First-principles data

According to r2SCAN molecular dynamics, the recoil ejection of AlF2 from the surface of rearranged form of amorphous Al2O3 with F, then modified (O replaced by 2 F: 0.9 per nm²) (kick along the outward normal to the group AlF2 as a whole, which has 2 Al-O bonds to the surface and whose Al lies 1.32 Å below the highest atom, 1.11 nm² cell at 0 K) (remark: not checked against measurements; a learned potential made the glass; the threshold for a recoil of one of its atoms alone could be quite different) has a recoil energy threshold of 15.2 eV and a threshold recoil energy as a multiple of the removal energy without relaxation of 1.97.

At the r2SCAN molecular dynamics level, the recoil ejection of O from the surface of ZrO2(-111) (monoclinic, fluorinated, 18.0 F/nm²) (kick 25° from the outward normal at a random open azimuth to the O atom, which has 3 O-Zr bonds to the surface and lies 1.89 Å below the highest atom, 1.33 nm² cell at 0 K) (remark: not checked against measurements) shows a recoil energy threshold of 11.1 eV and a threshold recoil energy as a multiple of the removal energy without relaxation of 1.17.

At the r2SCAN molecular dynamics level, the recoil ejection of Hf from the surface of fluorinated monoclinic HfO2(001) with 7.6 bridging F per nm² (kick 25° from the outward normal at a random open azimuth to the Hf atom, which has 4 Hf-O and 2 Hf-F bonds to the surface and lies 1.13 Å below the highest atom, 1.06 nm² cell at 0 K) (remark: not checked against measurements; may be off, as the trajectory didn't conserve energy well; a weaker kick sends it skimming sideways, and might free it in the end) shows a threshold recoil energy at which the Hf leaves as Hf2F2O3 of 29.7 eV.

At the r2SCAN molecular dynamics level, the recoil ejection of H from the surface of initially bare Ge(100), with buckled dimers (p(2×2)), then modified (added HF: 0.8 per nm²) (kick along the outward normal to the H atom, which has 1 H-Ge bond to the surface and lies 0.14 Å below the highest atom, 1.28 nm² cell at 0 K) (remark: this method missed its lab check on differences between elements' cohesive energies) shows a recoil energy threshold of 3.18 eV and a threshold recoil energy as a multiple of the removal energy without relaxation of 1.02.

At the r2SCAN molecular dynamics level, the recoil ejection of TiF from the surface of fluorinated anatase TiO2(001), with 4.7 terminal F per nm² (kick along the outward normal to the group TiF as a whole, which has 4 Ti-O bonds to the surface and whose Ti lies 1.45 Å below the highest atom, 1.28 nm² cell at 0 K) (remark: not checked against measurements; the threshold for a recoil of one of its atoms alone could be quite different) shows a threshold recoil energy at which the Ti leaves as TiFO of 14.7 eV.

According to r2SCAN molecular dynamics, the recoil ejection of AlF from the surface of (111)-oriented aluminum with 1.2 × 10¹⁴ fluorine atoms/cm² added to its bare surface (kick along the outward normal to the group AlF as a whole, which has 6 Al-Al bonds to the surface and whose Al lies 1.69 Å below the highest atom, 0.83 nm² cell at 0 K) (remark: this method missed its lab check on differences between elements' cohesive energies; the threshold for a recoil of one of its atoms alone could be quite different) has a recoil energy threshold of 2.56 eV and a threshold recoil energy as a multiple of the removal energy without relaxation of 1.11.

According to r2SCAN molecular dynamics, the recoil ejection of Si(OH)2 from the surface of Si0.5Ge0.5(100)-2×1:H (one per dimer atom) + O (13.1 per nm²) (kick along the outward normal to the group Si(OH)2 as a whole, which has 2 Si-O bonds to the surface and whose Si lies 1.80 Å below the highest atom, 1.22 nm² cell at 0 K) (remark: not checked against measurements; may be off, as the trajectory didn't conserve energy well; the threshold for a recoil of one of its atoms alone could be quite different) has a threshold recoil energy at which the Si leaves as SiO(OH)2 of 11.9 eV.

At the r2SCAN molecular dynamics level, the recoil ejection of Cu from the surface of (100)-oriented copper with 7.9 × 10¹⁴ chlorine atoms/cm² added to its bare surface (kick along the outward normal to the Cu atom, which has 8 Cu-Cu and 2 Cu-Cl bonds to the surface and lies 1.66 Å below the highest atom, 1.01 nm² cell at 0 K) (remark: this method missed its lab check on differences between elements' cohesive energies; the fragment may still share charge with the slab where its flight was stopped; it passes close to another atom) shows a threshold recoil energy at which the Cu leaves as CuCl2 of 6.17 eV.

According to r2SCAN molecular dynamics, the recoil ejection of MoF from the surface of (100)-oriented molybdenum with 7.6 × 10¹⁴ fluorine atoms/cm² added to its bare surface (kick along the outward normal to the group MoF as a whole with ligands that it shared with its neighbours, which has 9 Mo-Mo, 1 Mo-F and 1 F-Mo bonds to the surface and whose Mo lies 1.52 Å below the highest atom, 0.79 nm² cell at 0 K) (remark: this method missed its lab check on differences between elements' cohesive energies; it probably has to squeeze past another atom; the threshold for a recoil of one of its atoms alone could be quite different) has a recoil energy threshold of 8.41 eV and a threshold recoil energy as a multiple of the removal energy without relaxation of 1.08.